[HISS] CsRbSbTl (1 0 0) [Imm2, no. 44], 4.6-Å-thick slab (remark: doubtful: it includes the strain energy of another functional's geometry): specific surface energy = 0.21 J m⁻²
[r²SCAN] karrooite (magnesium dititanate), substitutional Ag on the Mg site (AgMg), substitution level 1/6: calculated widest DOS gap near the Fermi level E_F = 1.516 eV, calculated highest occupied to lowest unoccupied eigenvalue gap = 0.853 eV [experiment: undoped MgTi2O5 (pseudobrookite, Cmcm): band gap 3.4 eV]
[HSE06] CdPb₅S₆ [C2/m, no. 12]: isotropic shear modulus μ (Hill approximation) = 27.14 GPa, Hill-averaged Young's modulus = 69.72 GPa, mixing enthalpy with respect to Fm3̄m PbS and Fm3̄m CdS = 12.39 meV atom⁻¹, Voigt-Reuss-Hill Poisson ratio ν_VRH = 0.284, isotropic aggregate V_P = 3.526 km/s, transverse wave speed c_T in a polycrystalline solid = 1.935 km/s
[rVV10] Nb₂PtS₈Ti [P3m1, no. 156], neutral missing Nb atom (VNb) (site 1 of 2), periodic cell with 36 atoms: D(E) averaged from about 0.4 eV below to about 0.4 eV above E_F = 0.444 states/eV per atom
[HLE16] clinopyroxene FeLiO₆Si₂ (1 1 0) [C2/c, no. 15], 12.6-Å-thick slab (remark: not the ground state): electron affinity (EA) = 7.64 eV
[r2SCAN+D3(BJ)] Hg3Mg6Se4S2Te3 [Cm] (remark: doubtful: it includes the strain energy of another functional's geometry): mixing enthalpy with respect to P3m1 HgMg₂Se₂Te and P3m1 HgMg₂S₂Te = -0.042 meV atom⁻¹
[LDA] TiNbMo4 [Cmmm], (100) surface, 8.9 Å film: D(E) averaged from about 0.2 eV below to about 0.2 eV above E_F = 0.900 states/eV per atom
[r²SCAN] Pt₅Sn (1 0 0) [C2/m, no. 12], 16.7-Å-thick slab: D(E) averaged from about 0.2 eV below to about 0.2 eV above E_F = 0.898 states/eV per atom
[PBEsol] Cl₆CsSnY [P312, no. 149]: a-axis length = 7.175 Å, length of lattice vector c = 7.403 Å, density ρ = 2.784 g/cm³, ⟨d_NN⟩ = 2.742 Å, shortest nearest-neighbor distance = 2.628 Å
[PBEsol] Y2MnNi3Ga4 [P-4m2], neutral Ga vacancy (site 2 of 3), 30-atom cell: D(E) averaged from about 0.4 eV below to about 0.4 eV above E_F = 0.668 states/eV per atom, spin polarization near E_F = -10.01 %, maximum site-projected spin moment = 2.925 Bohr magnetons
[r2SCAN+SOC] Au₂Cu₅Pd₄ (1 0 0) [C2/m, no. 12], 12.8-Å-thick slab: vacuum work function = 4.69 eV
[MACE-MPA-0 (machine-learned potential)] AuAsTe [C2/m], (100) surface, 11.8 Å film: specific surface energy = 0.12 J m⁻²
[SOGGA11] C₇Si₆Ta [R3m, no. 160], substitutional Ge on the C site (GeC) (site 7 of 7), x_Ge = 3.57%: D(E) averaged from about 0.4 eV below to about 0.4 eV above E_F = 0.174 states/eV per atom
[HSE06] HfO₆PtSr₂ [C2/m, no. 12]: a-axis length = 9.805 Å, lattice constant b = 5.655 Å, length of lattice vector c = 5.708 Å
[r²SCAN] Al₃CoNi₂Ru₂ [R3m, no. 160]: D(E) averaged from about 0.2 eV below to about 0.2 eV above E_F = 0.559 states/eV per atom, spin polarization near E_F = -55.56 %, maximum site-projected spin moment = 2.167 Bohr magnetons
[MACE-MPA-0 (machine-learned potential)] Mo4Ge3Si5 [P4mm], neutral Si vacancy (site 2 of 5), 48-atom cell, from the pure elements: formation energy = 1.48 eV
[HSE06] Hf₂InNi₄Zn (101̄0) [P3̄m1, no. 164], 10.8-Å-thick slab: vacuum work function = 3.82 eV
[HSE06] PtAs [P-3m1], neutral Pt vacancy, 36-atom cell: D(E) averaged from about 0.4 eV below to about 0.4 eV above E_F = 0.348 states/eV per atom
[r²SCAN] Ti5Si [Cmmm], (100) surface, 3.9 Å film: D(E) averaged from about 0.2 eV below to about 0.2 eV above E_F = 1.383 states/eV per atom
[PBEsol] Mg4Au2Zn [R-3m], neutral Au-on-Mg antisite (11-fold site), 28-atom cell: D(E) averaged from about 0.4 eV below to about 0.4 eV above E_F = 0.314 states/eV per atom
[HSE06] AgAl₃Ti₂ (0 1 0) [Cmmm, no. 65], 18.6-Å-thick slab: D(E) averaged from about 0.2 eV below to about 0.2 eV above E_F = 0.374 states/eV per atom
[r2SCAN+rVV10] ordered In₀.₈Al₀.₂As (1 0 0) [I4̄, no. 82], 14.2-Å-thick slab: specific surface energy = 1.03 J m⁻²
[PBEsol] monoclinic lutetia (1 0 0) [C2/m, no. 12], 4.5-Å-thick slab: E_vac − E_VBM = 5.14 eV
[r2SCAN+D3(BJ)] BaF₅La [C2/c, no. 15], substitutional K on the Ba site (KBa), substitution level 1/6 (remark: doubtful: it includes the strain energy of another functional's geometry): substitutional energy = 7.37 eV
[vdW-DF3-opt2] Hf₄NiSn (1 0 1) [P4/mcc, no. 124], 4.2-Å-thick slab: calculated band gap E_g = 0.00 eV
[HSE06] Au₁₃Cu₃ [Amm2, no. 38], neutral missing Au atom (VAu) (site 6 of 7), in the copper-rich limit, using a cell of 32 atoms (remark: doubtful: it includes the strain energy of another functional's geometry): formation energy = 0.62 eV
[HSE06] Hf2CuGe [P21/m], (010) surface, 3.7 Å film: calculated band gap E_g = 0.00 eV
[optB88-vdW] ordered CuIn₀.₅Ga₀.₅SeTe [C2, no. 5]: calculated highest occupied to lowest unoccupied eigenvalue gap = 0.000 eV
[r2SCAN+SOC] HfZnZr₄ (1 1 0) [P4/mmm, no. 123], 8.9-Å-thick slab: specific surface energy = 1.64 J m⁻²
[r2SCAN+D3(BJ)-ATM] Sc2InAl5N8 [Pm], neutral Al vacancy (site 2 of 5), 32-atom cell: net spin magnetic moment per cell = 3 Bohr magnetons, maximum site-projected spin moment = 0.632 Bohr magnetons
[rVV10] ordered Hf₀.₇₅Ti₀.₂₅SSe [P3̄m1, no. 164], neutral native Hf interstitial (Hfᵢ), periodic cell with 36 atoms: D(E) averaged from about 0.4 eV below to about 0.4 eV above E_F = 0.363 states/eV per atom
[HSE03] C₈Si₇Ta [R3m, no. 160], substitutional N on the C site (NC) (site 7 of 8), x_N = 12.5%: D(E) averaged from about 0.4 eV below to about 0.4 eV above E_F = 0.093 states/eV per atom